Calculations on a delta-Mn2GeO4(010) slab (13.9 Å thick) with SevenNet-l3i5 (machine-learned potential) (remark: not the ground state) yield a specific surface energy of 1.0 J/m².
With PBEsol, we obtain for tetragonal SrCaGe (P4/nmm, No. 129) a computed band gap E_g of 0.3 eV.
Calculations on a neutral S-site vacancy (next to 1 Re and 2 Ta) in a sheet of TaMoReS6 (supercell size: 27 atoms) with HSEsol yield an EA of 4.6 eV.
With PBEsol, we obtain for a hexagonal FePt2(10-10) slab (P-62m, No. 189) (19.1 Å thick) a magnetization M of 1.3 μB/atom.
With LDA, we obtain for a neutral C vacancy (next to 4 Nb and 2 Ti) in TiNb4TaC6 (P1) (36-atom cell, from the pure elements) (remark: doubtful: it includes the strain energy of another functional's geometry) an E_form of 0.4 eV.
With PBEsol, we obtain for P substituting for Ge (site 4 of 5) in SnGe9 (Cm) (1 in 27) a substitution energy of 0.5 eV.
Calculations on monoclinic Ta3Nb2W5 (P2/m, No. 10) with MACE-MPA-0 (machine-learned potential) yield a frequency of the lowest Γ-point optical mode (negative values denote imaginary frequencies) of 61.42 cm-1.
With HSE06, we obtain for MnRuIrGe (F-43m) (remark: doubtful: it includes the strain energy of another functional's geometry) an enthalpy of formation of -0.5 eV/atom.